DFT results

r2SCAN+rVV10 gives single Rh atom on S-deficient freestanding monolayer 1T-ZrS2, with a closest pair of S atoms removed from the top and bottom surfaces (at its landing site) (remark: this method missed its lab check) a distance of the atom from the monolayer mid-plane of 1.50 Å.